LAK on r²SCAN geometries gives InGaZnO4 (R3m) with Ce on 25% of the Ga sites (3.1×10²¹ cm⁻³) (crystal with Ga and Zn in separate layers, periodic array of neutral dopants, at the undoped r2SCAN lattice, no spin-orbit coupling) (remark: not checked against measurements; dopant states pin the Fermi level, so the carrier count is an estimate) a M<sub>tot</sub> per dopant of 0.84 Bohr magnetons, an atom-resolved magnetic moment M(Ce) of 0.69 Bohr magnetons and a local magnetic moment on the neighbors of Ce of -0.04 Bohr magnetons.

DFT (r2SCAN) gives Si3Ge (P-4m2) with N on 2.08% of the Si sites (7.5×10²⁰ cm⁻³) (ordered alloy, periodic array of neutral dopants, site beside 4 Si, at the undoped r2SCAN lattice, site symmetry m, no spin-orbit coupling) (remark: not checked against measurements) a M<sub>tot</sub> per dopant of 1 Bohr magnetons, an atom-resolved magnetic moment M(N) of 0.05 Bohr magnetons and a local magnetic moment on the neighbors of N of 0.24 Bohr magnetons.

TASK on r²SCAN+rVV10 geometries predicts that 2H-MoTe<sub>2</sub> (P63/mmc) substitutionally doped with phosphorus to 5.4×10²⁰ cm⁻³ (2.08% of the tellurium sites) (layered bulk, neutral dopants in a periodic supercell, undoped r2SCAN+rVV10 lattice parameters, without SOC) (remark: not checked against measurements; its carriers are neither clearly free nor bound) has a M<sub>tot</sub> per dopant of 0.94 Bohr magnetons, an atom-resolved magnetic moment M(P) of 0.17 Bohr magnetons and a local magnetic moment on the neighbors of P of 0.23 Bohr magnetons.

DFT (r2SCAN) predicts that 4H-SiC (P63mc) doped with gallium to 1.3×10²¹ cm⁻³ (2.78% of the carbon sites) (r2SCAN cell dimensions of the dopant-free crystal, periodic neutral dopants, h site 4-fold coordinated by Si, local point group 3m, spin-orbit effects excluded) (remark: not checked against measurements; another form is close in energy, and other methods may prefer it) has a M<sub>tot</sub> per dopant of 0.86 Bohr magnetons, an atom-resolved magnetic moment M(Ga) of 0.20 Bohr magnetons and a local magnetic moment on the neighbors of Ga of 0.15 Bohr magnetons.

LAK on r²SCAN geometries predicts that β-Ga2O3 (C2/m) with Ce on 2.5% of the Ga sites (9.5×10²⁰ cm⁻³) (periodic array of neutral dopants, site beside 6 O, at the undoped r2SCAN lattice, no spin-orbit coupling) (remark: not checked against measurements; dopant states pin the Fermi level, so the carrier count is an estimate) has a M<sub>tot</sub> per dopant of -0.87 Bohr magnetons, an atom-resolved magnetic moment M(Ce) of -0.88 Bohr magnetons and a local magnetic moment on the neighbors of Ce of 0.04 Bohr magnetons.

LAK on r²SCAN geometries gives GaN (P63mc) with Ge on 2.08% of the N sites (9.2×10²⁰ cm⁻³) (periodic array of neutral dopants, at the undoped r2SCAN lattice, no spin-orbit coupling) (remark: not checked against measurements) a M<sub>tot</sub> per dopant of 1 Bohr magnetons, an atom-resolved magnetic moment M(Ge) of 0.28 Bohr magnetons and a local magnetic moment on the neighbors of Ge of 0.15 Bohr magnetons.

HSE06 on r²SCAN geometries predicts that GaN (space group P63mc) doped with 2.7×10²¹ cm⁻³ Mg (6.25% of the Ga sublattice) (periodic dopants in charge state q = 0, undoped lattice parameters from r2SCAN, w/o SOC) (remark: not checked against measurements) has a M<sub>tot</sub> per dopant of 0.87 Bohr magnetons, an atom-resolved magnetic moment M(Mg) of 0.01 Bohr magnetons and a local magnetic moment on the neighbors of Mg of 0.53 Bohr magnetons.

LAK on r²SCAN geometries predicts that 4H-SiC:B (P63mc, 0.781% of C sites, [B] = 3.8×10²⁰ cm⁻³) (periodically repeated neutral dopants, k site coordinated by 4 Si, r2SCAN lattice constants of the pristine host, site symmetry 3m, no SOC) (remark: not checked against measurements; another form is close in energy, and other methods may prefer it; its carriers are neither clearly free nor bound) has a M<sub>tot</sub> per dopant of 0.60 Bohr magnetons, an atom-resolved magnetic moment M(B) of 0.09 Bohr magnetons and a local magnetic moment on the neighbors of B of 0.05 Bohr magnetons.

LAK on r²SCAN geometries gives InGaZnO4 (R3m) with W on 11.1% of the Zn sites (1.4×10²¹ cm⁻³) (crystal with Ga and Zn in separate layers, periodic array of neutral dopants, at the undoped r2SCAN lattice, site symmetry m, no spin-orbit coupling) (remark: not checked against measurements) a M<sub>tot</sub> per dopant of 2.06 Bohr magnetons, an atom-resolved magnetic moment M(W) of 1.54 Bohr magnetons and a local magnetic moment on the neighbors of W of 0.12 Bohr magnetons.

LAK on r²SCAN geometries predicts that 4H-SiC (P63mc) doped with gallium to 3.0×10²¹ cm⁻³ (6.25% of the carbon sites) (r2SCAN cell dimensions of the dopant-free crystal, periodic neutral dopants, h site 4-fold coordinated by Si, local point group 3m, spin-orbit effects excluded) (remark: not checked against measurements; another form is close in energy, and other methods may prefer it) has a M<sub>tot</sub> per dopant of 0.54 Bohr magnetons, an atom-resolved magnetic moment M(Ga) of 0.17 Bohr magnetons and a local magnetic moment on the neighbors of Ga of 0.11 Bohr magnetons.

TASK on r²SCAN geometries gives β-Ga2O3 (C2/m) with Ta on 2.5% of the Ga sites (9.5×10²⁰ cm⁻³) (periodic array of neutral dopants, site beside 6 O, at the undoped r2SCAN lattice, no spin-orbit coupling) (remark: not checked against measurements) a M<sub>tot</sub> per dopant of 1.01 Bohr magnetons, an atom-resolved magnetic moment M(Ta) of 0.78 Bohr magnetons and a local magnetic moment on the neighbors of Ta of -0.06 Bohr magnetons.

TASK on r²SCAN geometries gives SnO2 (P42/mnm) with W on 6.25% of the Sn sites (1.7×10²¹ cm⁻³) (periodic array of neutral dopants, at the undoped r2SCAN lattice, no spin-orbit coupling) (remark: not checked against measurements; dopant states pin the Fermi level, so the carrier count is an estimate) a M<sub>tot</sub> per dopant of 1.76 Bohr magnetons, an atom-resolved magnetic moment M(W) of 1.46 Bohr magnetons and a local magnetic moment on the neighbors of W of -0.15 Bohr magnetons.